Calculated properties

CuSnOF7 (C2/m, no. 12) was studied in r2SCAN+rVV10, where its largest site-resolved magnetic moment equals 1.12 μB, its μ_0M equals 0.00 T, its abs((N_↑ − N_↓)/(N_↑ + N_↓)) at E_F equals 0.00 % and its E(lowest non-FM order) − E(FM) equals -16 meV per magnetic atom.

NiCr2ZrO6 (P2/c) was studied in r2SCAN+U+rVV10, where its largest site-resolved magnetic moment equals 2.39 μB, its μ_0M equals 0.00 T and its E(lowest non-FM order) − E(FM) equals -38 meV per magnetic atom.

YCo3Ti2N4 (P2/m, no. 10) was studied in r2SCAN meta-GGA (remark: the magnetic order is undecided), where its largest site-resolved magnetic moment equals 2.01 μB, its μ_0M equals 0.61 T, its abs((N_↑ − N_↓)/(N_↑ + N_↓)) at E_F equals 55 % and its E(lowest non-FM order) − E(FM) equals 0.0 meV per magnetic atom.

CaMgCoSnS4 (P21/m, no. 11) was studied in r2SCAN meta-GGA, where its largest site-resolved magnetic moment equals 2.34 μB, its μ_0M equals 0.00 T and its E(lowest non-FM order) − E(FM) equals -26 meV per magnetic atom.

Within DFT (PBEsol), Sr3NiPd8 (P-6m2, no. 187) (remark: the magnetic order is undecided) is found to have a largest site-resolved magnetic moment of 0.59 μB, a μ_0M of 0.03 T, an abs((N_↑ − N_↓)/(N_↑ + N_↓)) at E_F of 5 % and an E(lowest non-FM order) − E(FM) of 0.0 meV per magnetic atom.

Within r2SCAN meta-GGA, Mn2NbSi (Fm-3m, no. 225) is found to have a largest site-resolved magnetic moment of 0.67 μB, a μ_0M of 0.23 T, an abs((N_↑ − N_↓)/(N_↑ + N_↓)) at E_F of 100 % and an E(lowest non-FM order) − E(FM) of 39 meV per magnetic atom.

Within r2SCAN+U, Er8Mn3Mo5O28 (C2, no. 5) (remark: 4f moments left out; the magnetic order is undecided) is found to have a largest site-resolved magnetic moment of 3.93 μB, a μ_0M of 0.00 T and an E(lowest non-FM order) − E(FM) of -1 meV per magnetic atom.

Sc2Mn3Si (C2) was studied in r2SCAN meta-GGA, where its largest site-resolved magnetic moment equals 3.38 μB, its μ_0M equals 0.00 T, its abs((N_↑ − N_↓)/(N_↑ + N_↓)) at E_F equals 0.00 % and its E(lowest non-FM order) − E(FM) equals -79 meV per magnetic atom.